When Y2V2O7 [Fd-3m] (at 6 GPa) is calculated with DFT-r2SCAN (remark: doubtful), the average DOS within approximately ±0.4 eV of the Fermi level is 0.245 states/eV per atom. When α-Ta2C [P-3m1] is calculated with AM05, the Debye temperature from elastic wave velocities is 438.7 K. We ran DFT-r2SCAN on Mo2N [P42/mnm] (on the lattice of V2N) and found that its average nearest-neighbor distance ⟨d_NN⟩ is 1.909 angstrom and its mean bond length between the Mo site and its 3 nearest neighbours is 1.979 angstrom. When Ba₂Ag₄InPb₃ [P4̄m2, tetragonal] is calculated with DFT-PBEsol (remark: without LO-TO splitting), the top zone-centre optical mode is 140 1/cm. We ran r2SCAN+D3(BJ) on CaPS₃ [R3̄, rhombohedral] and found that its atomic volume is 23.4 Å3/atom. When MnRu₃Al₂ [P4/mmm, tetragonal] (on the lattice of MnCo3Al2) is calculated with PBEsol+DMFT, the largest persistent d-electron local moment in the paramagnet is 1.776 μB and the max. d-shell μ_inst is 2.505 μB. We ran PBEsol+DMFT on WPd₂Se₆ [C2/m, monoclinic] and found that its largest persistent d-electron local moment in the paramagnet is 0.059 μB, its max. d-shell μ_inst is 0.946 μB and its QP mass enhancement is 1.030. We ran DFT (LDA) on C₇H₃AtN₄ [P2₁, monoclinic] (at 1.5 GPa) (remark: doubtful) and found that its electron effective mass m* is 6.61 m₀. We ran DFT-PBEsol on ZnHfO3 [R3c] and found that its electron effective mass m* is 0.39 m₀. We ran DFT-r2SCAN on W₃Pt [Pm3̄n, cubic] and found that its a is 5.014 angstrom, its theoretical density is 19.67 g/cm3, its average nearest-neighbor distance ⟨d_NN⟩ is 2.581 angstrom, its shortest bond length from Pt to its first coordination sphere is 2.803 angstrom and its longest Pt–X distance (X = first-shell neighbor) is 2.803 angstrom. When Hf₂Sn₃S₂Se₈ [P3m1, trigonal] (+3% biaxial strain in the (0001) plane) is calculated with PET-MAD-S 1.6+D3(BJ) (machine-learned potential), the atomic volume is 26.1 Å3/atom. When TiAg₅ [P4/mmm, tetragonal] is calculated with TM (remark: doubtful: it includes the strain energy of another functional's geometry), the heat of formation is 0.04 eV/atom. We ran LAK on In₄Ga₂N₃As₃ [P4̄m2, tetragonal] (remark: doubtful: it includes the strain energy of another functional's geometry) and found that its heat of formation is -0.10 eV/atom. We ran mBEEF on Ni₃Au [P6₃/mmc, hexagonal] (on the lattice of Ni3In) and found that its average DOS within approximately ±0.2 eV of the Fermi level is 1.105 states/eV per atom, its near-E_F spin polarization is -70.86 % and its maximum local spin moment is 0.742 μB. When Nb₄Au₃ [P6/mmm, hexagonal] is calculated with DFT-PBEsol, the average DOS within approximately ±0.2 eV of the Fermi level is 0.947 states/eV per atom, the polycrystalline shear modulus in the Voigt-Reuss-Hill approximation is 74.33 GPa, the polycrystalline Young's modulus (Hill) is 198.5 GPa, the stiffness matrix element C11 is 296.9 GPa, the stiffness matrix element C12 is 189.0 GPa and the stiffness matrix element C13 is 119.0 GPa. When Y₄PtGa₃ [Imm2, orthorhombic] is calculated with optB88-vdW, the theoretical electronic band gap is 0.00 eV.